H loss from CH₃CH₂CH₂CH* to give CH₃CH₂CH₂C* and H* on the Si-terminated (210) facet of TiSi (axis convention b < c < a) was studied in rev-vdW-DF2 (remark: this method missed its lab check), where its reaction barrier measured from the adsorbed reactant equals 0.90 eV. Al(CH₂CHCH₂)Cl₂ on the Al/Co-terminated (110) surface of CoAl was studied in rev-vdW-DF2 (remark: some starts fell apart, so it may be short-lived), where its minimum bond length from adsorbed-species aluminum to surface cobalt equals 2.34 Å, its shortest adsorbate-surface Al-Al bond length equals 2.81 Å, its minimum bond length from adsorbed-species carbon to surface cobalt equals 2.06 Å, its longest C-C bond length in the adsorbate equals 1.48 Å, its Al–C bond length in the adsorbate equals 2.49 Å and its longest Al-Cl bond length in the adsorbate equals 2.19 Å. the surface reaction BI_ads + H_ads → HI_ads + B_ads on Mo(321) was studied in r2SCAN+rVV10//rev-vdW-DF2 (remark: not checked against measurements), where its Δ_rE for separately adsorbed species equals 1.07 eV. Within rev-vdW-DF2, solid Hf(C5H5)2(CH3Se)2 (CH3Se has SMILES C[Se-]) (molecular solid, SG P41212, 4 f.u./primitive cell) is found to have a mean Hf-Se bond length of 2.621 Å, a mean Hf-C bond length of 2.490 Å, a closest approach of selenium and hydrogen atoms in different molecules of 2.82 Å, a closest approach of carbon and hydrogen atoms in different molecules of 2.78 Å and a smallest intermolecular C–C separation of 3.46 Å. The etch step (*O)3SiBr + HF(g) + H2O(g) → (*O)3SiF + HBr(g) + H2O(g) (HF replacing Br, with H2O as the proton's relay) on SiO₂(101) surface in the α-cristobalite phase with a silanol number of 4.9 OH/nm² (single silanols) (cell area 1.63 nm²) was studied in RPBE//r2SCAN+rVV10 (remark: r2SCAN+rVV10 missed its lab check on barriers; a higher saddle may lie on the way; a lower path may exist; the saddle covers only part of the step), where its activation energy from the adsorbed state equals 1.62 eV, its E(TS) − E(separated reactants) equals 0.85 eV and its reverse energy barrier ΔE‡ relative to an intermediate equals 1.76 eV. Ta substituting for Ru at the Σ3 (112)[1-10] symmetric tilt grain boundary in RuAl with the CsCl structure (0.87 nm² per solute atom) was studied in r2SCAN (remark: not checked against measurements; the host has moments that may be an artifact), where its E_seg at the most stable segregation site, relative to a substitutional site in bulk RuAl (negative if bound) equals -0.72 eV. Within CCSD(T)//ωB97X-D3(BJ), the gas-phase ion-pair formation e⁻ + SnF(NH2)3 → SnF(NH2)2⁺ + NH2⁻ + e⁻ (remark: not checked against measurements) is found to have an E_th (thermochemical, 0 K) of 10.02 eV. Zn_In in InGaZnO₄ (indium gallium zinc oxide) in P2/m (Ga and Zn ordered in rows, charge +1, spin 1, on the In site with 6 O at a mean 2.19 Å, about Cs symmetry, nucleus: In with 6 O at 2.16 to 2.23 Å, 3.86 Å from the atom with the most spin, mean of 2 alike) was studied in HSE06, where its indium-115 quadrupole coupling constant eQV_zz/h equals 149 MHz, its asymmetry parameter η equals 0.25, its spin density integrated over the atom's Voronoi cell equals -0.002 electrons, its integrated s spin density inside the atomic PAW sphere equals -0.002 electrons, its spin-up minus spin-down p occupation in the atom's PAW sphere equals -0.002 electrons and its integrated d spin density inside the atomic PAW sphere equals 0.001 electrons. Within PBEsol, Ca-doped wurtzite ZnO with Ca on 8.33% of cation sites ((0001) film, +3% biaxial strain, one Zn₄₄Ca₄O₄₈ SQS) (remark: not checked against measurements) is found to have an a lattice parameter of 3.370 Å and a lattice parameter c of 5.035 Å. Within CCSD(T)//PBE0-D3(BJ), the gas-phase reaction [GaEt3]2 → 2 GaEt3 (remark: the dimer is a loose pair) is found to have a dissociation enthalpy (T = 298 K) of 29.0 kJ mol⁻¹. Within ωB97M-V//ωB97X-D3(BJ), the gas-phase dissociative electron attachment e⁻ + Se(NEtMe)(OH) → Se(OH) + NEtMe⁻ (remark: not checked against measurements) is found to have an E_th (thermochemical, 0 K) of 1.62 eV. Within PBE0-D3(BJ)//ωB97X-D3(BJ), gaseous CH2SiMe3 (name: trimethylsilylmethyl radical) (remark: this method's mean absolute error is over its lab check's limit) is found to have an adiabatic electron affinity E_ea of 0.72 eV. Within transition-state theory on RPBE//r2SCAN+rVV10, the reaction SiH2Cl* → SiHCl* + H* (decomposition of an adsorbed fragment; the group's H moves to a surface Si atom that is three or more bonds from its site, and its Si atom bonds to a surface Si atom that is two bonds from its site) at the two atoms of one dimer (Ge-SiH2Cl and Ge-Cl) on Si(001)-(2×1), bare except at the reaction site (2.36 nm² supercell) (remark: r2SCAN+rVV10 missed its lab check on barriers; a lower path may exist; other bonds change too) is found to have a common logarithm of the reaction rate constant over the barrier (s⁻¹) at T = 400 °C of 0.1, a common logarithm of the reaction rate constant over the barrier (s⁻¹) at T = 600 °C of 2.9, a common logarithm of the reaction rate constant over the barrier (s⁻¹) at T = 800 °C of 4.7 and a common logarithm of the reaction rate constant over the barrier (s⁻¹) at T = 1000 °C of 5.9. A Ti atom (bonded to 4 Cl) of gaseous titanium tetrachloride (TiCl4) (isolated molecular species) was studied in r2SCAN on r2SCAN+rVV10 geometries, where its Q_Bader of Ti (ground state) equals 1.99 e and its Bader charge on Ti in the core-hole state, including the charge of the hole equals 1.73 e. Mn_Ga in wurtzite gallium mononitride (N↑ − N↓ equivalent to 4 μB at q = 0 and 5 μB at q = -1) was studied in r2SCAN (remark: such values missed their lab check), where its luminescence band width at 0 K for capture of a hole by the defect with charge -1 equals 0.42 eV. Within ωB97M-V without VV10//ωB97X-D3(BJ), gaseous Co(PF3)2 (name: bis(trifluorophosphine)cobalt) is found to have a molecular dipole moment of 1.41 D. Within optB88-vdW//rev-vdW-DF2, an adlayer of NH on Si-terminated TiSi₂(111) in the C54 phase (supercell area of 1.36 nm²) (remark: not checked against measurements; the surface itself rearranges; lies above a mixture of thinner and denser layers in rev-vdW-DF2) is found to have an average formation energy per adsorbed species at 8.8 per square nanometre, relative to NH₃ and H₂ in the gas phase of -0.58 eV. Within rev-vdW-DF2 with spin-orbit coupling, monolayer α-In₂Se₃ (tetrahedral side up) atop monolayer α-In₂Se₃ (tetrahedral side down) in the AbBcA BaCcB arrangement (biaxial strain ε = -1%, site order: bottom to top, uppercase = anion) (remark: not checked against measurements; a layer's own planes slip at some shifts, so it may keep its form only by symmetry) is found to have an energy of the valence band top at the Gamma point measured from the vacuum level above of -5.114 eV, a proportion of the valence-band-edge state localised in layer 1 from the bottom of 58 %, a proportion of the valence-band-edge state localised in layer 2 from the bottom of 42 %, a CBM energy at the Γ point referenced to the top-surface vacuum level of -4.653 eV, a proportion of the conduction-band-edge state localised in layer 1 from the bottom of 48 % and a proportion of the conduction-band-edge state localised in layer 2 from the bottom of 52 %. Within r2SCAN+rVV10, the P21/c monoclinic phase of ZrO₂ with Al dopants on 6.25% of cation sites and Ta co-dopants on 6.25% (stress-free, Zr₂₈Al₂Ta₂O₆₄ SQS supercell, one configuration) is found to have an orientationally averaged static dielectric constant, clamped cell of 19.9, a smallest principal static relative permittivity, strain-clamped of 16.5, an intermediate principal low-frequency dielectric constant at constant strain, ionic plus electronic of 20.8 and a largest eigenvalue of the static dielectric tensor at fixed strain of 22.5. Within r2SCAN+rVV10, perovskite (BaTiO₃)_8 containing 2 substitutional Sn at Ti positions (stress-free SQS, one configuration, sp. gr. Cm, pseudocubic c ≥ b ≥ a) (remark: not checked against measurements; includes local shifts around the defects) is found to have an average polar displacement of Ti along a of 0.070 Å, an average polar displacement of Ti along b of 0.070 Å and an average Ti polar off-centering along c of 0.150 Å. Within ωB97M-V//ωB97X-D3(BJ), the gas-phase dissociation WCl5(NCMe) → WCl4(NCMe) + Cl (NCMe: acetonitrile) (remark: not checked against measurements) is found to have a BDE at 0 K of 2.45 eV. The reaction N-H* + Ru(cymene)(chd) → N-Ru(cymene)(chd·H)* (Ru(cymene)(chd) = (1,3-cyclohexadiene)(p-cymene)ruthenium) at a full inhibitor layer of acetylacetone (enol) (bound by Hacac + NH2* → C5H7O2* + NH3; 3.4 per nm²) on amorphous Si3N4 with 4.3 NH2 and 4.3 NH per nm² (1.16 nm² cell, gas at 10 Pa) was studied in transition-state theory on optB88-vdW//r2SCAN+rVV10 (remark: not checked against measurements; from a constrained structure, not a true saddle; its edge-sharing tetrahedra may be unusually reactive; one patch of a glass that a learned potential made; the slab has a lower form; with estimated vibrations), where its lg(k/s⁻¹) for the reaction starting from the adsorbed state, 250 °C equals -43.3. the gas-phase ion-pair formation e⁻ + Mo(NtBu)2Me → Mo(NtBu)Me⁻ + NtBu⁺ (rearranged) + e⁻ was studied in PBE0-D3(BJ)//ωB97X-D3(BJ) (remark: not checked against measurements), where its E_th (thermochemical, 0 K) equals 9.88 eV. Within B2GP-PLYP-D3(BJ)//ωB97X-D3(BJ), the gas-phase dissociative ionization e⁻ + BEt → B⁺ + C2H5 + 2 e⁻ (remark: not checked against measurements) is found to have an E_th (thermochemical, 0 K) of 12.10 eV. B_Te in rhombohedral antimony tritelluride in R-3m (6c Wyckoff site, 3 Sb neighbors at an average of 3.00 Å, chemical potentials referenced to the elemental phases (Δμ_i = 0)) was studied in r2SCAN+rVV10 with HSE06 band edges (remark: an unsure finite-size correction; not checked against measurements), where its ΔH_f (E_F = E_VBM + E_g/2) equals 2.93 eV and its preferred defect charge q with the electron chemical potential at mid-gap equals -2 e. An isolated [110] nanowire with a diameter of 0.92 nm, made of TaP (tantalum monophosphide) in I4₁md (20 atoms/cell, cell formula Ta₁₀P₁₀) was studied in PBEsol on rescaled r2SCAN geometries (remark: not checked against measurements), where its energy per atom relative to the bulk crystal at 0 K equals 1.105 eV/atom and its surface excess energy based on nominal area at 0 K equals 2.63 J m⁻². Within rev-vdW-DF2, gaseous CuC5H7N2, the monomer of Cu3(C5H7N2)3 (C5H7N2 has SMILES Cc1cc(C)[n-]n1) (from the crystal with space group P-1, 2 formula units per primitive cell) is found to have a molecular dipole moment of 3.91 D. Within B2GP-PLYP-D3(BJ)//ωB97X-D3(BJ), Cl⁻ production by DEA to gas-phase NHCl with NH as the neutral fragment (remark: not checked against measurements) is found to have an E_th (thermochemical, 0 K) of -0.99 eV. An O atom (bonded to 1 In, 1 Ga and 1 Zn at 1.83 to 2.08 Å) in amorphous phase of In-Ga-Zn-O with 2:1:3 cation stoichiometry (pristine, quenched model 1) was studied in HSE06 on r2SCAN geometries (remark: such values missed their lab check; a learned potential made the glass), where its C_Q (e²qQ/h) of ¹⁷O equals 5.45 MHz. Within ωB97X-D3(BJ), gaseous WCl3(NH2) (name: amidotrichlorotungsten) is found to have a shortest W–Cl bond length (central atom to ligand) of 2.266 Å, a longest center-to-ligand W–Cl distance of 2.274 Å, a W–N distance of 1.912 Å, a minimum Cl-W-Cl angle of 107 °, a maximum Cl–W–Cl valence angle of 116 ° and a smallest chlorine–tungsten–nitrogen angle of 95 °. Within DD-PBE0 on HSE06 geometries, As_Zn in wurtzite zinc monoxide in P6₃mc (charge +2, spin 1/2, about C3v symmetry, nucleus: Zn with 4 O at 1.96 to 2.03 Å, 5.13 Å from the atom with the most spin) (remark: this charge is never the stable one; the isotropic part lacks core polarization) is found to have a ⁶⁷Zn isotropic hyperfine interaction A_iso of 3.14 MHz and an axial hyperfine parameter b(⁶⁷Zn) (where A∥ = a + 2b) of 0.22 MHz. The reaction MoCl5 → MoCl4* + Cl* at a full inhibitor layer of aniline (bound by aniline → C6H6N* + ½ H2; 1.9 per nm²), less one molecule per cell, on bare ruthenium(0001) (surface cell area 1.57 nm²) was studied in r2SCAN+rVV10 (remark: not checked against measurements; other bonds change too), where its energy change of reaction from isolated reactants to adsorbed products equals -6.64 eV.